DFT results

| Compound | Space group | Case | Theory | Remark | Fermi-contact hyperfine coupling of ²⁰⁷Pb [MHz] | b for ²⁰⁷Pb (A∥ = a + 2b) [MHz] |
|---|---|---|---|---|---|---|
| monoclinic HfO2 | P2_1/c, No. 14 | Pb_Hf defect, charge -1, spin 1/2, about C1 symmetry, nucleus: Pb with 7 O at 2.16 to 2.46 Å, part of the defect and with the most spin | DD-PBE0 on HSE06 geometries | this charge is never the stable one; the isotropic part lacks core polarization | 43172 | 25.8 |
| beta-Ga2O3 | C2/m | Pb on Ga's site, charge 0, spin 1/2, on the Ga site with 6 O at a mean 2.00 Å, about Cs symmetry, nucleus: Pb with 6 O at 2.19 to 2.35 Å, part of the defect and with the most spin | DD-PBE0 on HSE06 geometries | this charge is never the stable one; the isotropic part lacks core polarization | 40424 | -11.8 |